Simulation summary

L12 Pt₃Sn [Pm3̄m], substitutional lithium on the tin site, 1-in-8 replacement | DFT-PBEsol | substitution energy E_sub -0.05 eV